Computed values

| Compound | Symmetry | System | Theory | Result |
|---|---|---|---|---|
| HfZr2CN2 | C2/m | - | PET-OMat-S (machine-learned potential) | lowest optical-branch frequency at the BZ center (negative for an imaginary mode) 101.1 cm^-1 |
| InAu2CoSb | No. 156 | - | SevenNet-l3i5 (machine-learned potential) | lowest optical-branch frequency at the BZ center (negative for an imaginary mode) 31.31 cm^-1 |
| VSiC2 | No. 160 | - | PET-MAD-S 1.6 (machine-learned potential) | lowest optical-branch frequency at the BZ center (negative for an imaginary mode) 204.3 cm^-1 |
| Ti2SiGe | C2/m | +1% biaxial strain in the (001) plane | DFT-PBEsol | lowest optical-branch frequency at the BZ center (negative for an imaginary mode) 34.07 cm^-1 |
| Ga3Ti | No. 221 | - | PET-OMat-S (machine-learned potential) | lowest optical-branch frequency at the BZ center (negative for an imaginary mode) 134.5 cm^-1 |
| tetragonal BiOBr | P4/nmm | +0.75% uniaxial strain along [100] | MACE-MPA-0+D3(BJ) (machine-learned potential) | lowest optical-branch frequency at the BZ center (negative for an imaginary mode) 55.60 cm^-1 |
| NaCsS | No. 129 | - | DFT-PBE | lowest optical-branch frequency at the BZ center (negative for an imaginary mode) 50.64 cm^-1; mean high-frequency relative permittivity 3.849; orientationally averaged refractive index in the long-wavelength limit 1.962; birefringence (ne − no) -0.004 |
| AlInSb2 | No. 115 | +1% uniaxial strain along [100], other dimensions held | DFT-PBEsol | lowest optical-branch frequency at the BZ center (negative for an imaginary mode) 48.51 cm^-1 |